Calculated properties

## (10-10)-oriented Ti2WO6 surface (space group P-31m, no. 162), t_film = 8.6 Å
PET-OMat-S (machine-learned potential) results
surface energy: 1.35 J/m²

## (11-20)-oriented BiCuBa surface (space group P-6m2, no. 187), t_film = 11.6 Å
HSE06 results
calculated band gap: 0.48 eV

## Fe8TaZrHf2 (space group P3m1, no. 156), neutral Va_Hf center (next to 12 Fe, 3 Hf and 1 Ta), periodic cell with 36 atoms
r2SCAN results
mean outward shift of the defect site's first shell of neighbours: -0.041 Å
largest shift of a host atom: 0.273 Å

## (010)-oriented MoCS surface (space group Cmc2_1, no. 36), t_film = 5.0 Å
r2SCAN results
remark: doubtful: it includes the strain energy of another functional's geometry
surface energy: -0.21 J/m²

## (11-20)-oriented Zn2Ag2MgSr surface (space group P-3m1, no. 164), t_film = 9.0 Å
HSE06 results
remark: doubtful
density of states within about 0.2 eV of the Fermi level: 0.336 states/eV per atom

## RhCuCa3O6 (space group C2/c, no. 15), neutral Li_i center, periodic cell with 44 atoms
PBEsol results
largest shift of a host atom: 0.296 Å

## (001)-oriented Ti6CN2 surface (space group P4_2/mnm, no. 136), t_film = 9.1 Å
mBEEF results
work function: 3.04 eV

## (110)-oriented half-Heusler MnNiSb surface (space group F-43m, no. 216), t_film = 4.1 Å
LDA results
net magnetic moment: 1.33 μB per atom

## AlCrSe3 (space group Cmc2_1, no. 36)
MVS results
net magnetic moment: 0.60 μB per atom

## (100)-oriented SnNi2BaSb surface (space group P4/nmm, no. 129), t_film = 9.0 Å
HSE06 results
remark: doubtful: it includes the strain energy of another functional's geometry
surface energy: 0.79 J/m²

## ZnSnSe2 (space group P6_3mc, no. 186), neutral Va_Se center (next to 3 Sn), periodic cell with 32 atoms
HSE06+D3(BJ) results
calculated widest gap near the Fermi level: 1.255 eV
calculated gap between filled and empty levels: 1.255 eV

## SrSiO3 (strontium metasilicate) (space group Pm-3m, no. 221), H_O center, 1/24 substitution
LDA results
remark: doubtful: it includes the strain energy of another functional's geometry
substitution energy: 6.15 eV

## pyrite-type platinum pernitride
N12-SX results
calculated widest gap near the Fermi level: 2.897 eV
calculated gap between filled and empty levels: 2.897 eV

## Ni5Pd2PtGe8 (space group Pm, no. 6)
HSE06 results
density of states within about 0.4 eV of the Fermi level: 0.225 states/eV per atom

## LaGe (lanthanum monogermanide) (space group Cmcm, no. 63), (100)-oriented surface, t_film = 9.1 Å
PBEsol results
density of states within about 0.2 eV of the Fermi level: 0.893 states/eV per atom

## NbK2FrO4 (space group I-42m, no. 121)
r2SCAN results
volume: 22.0 Å³ per atom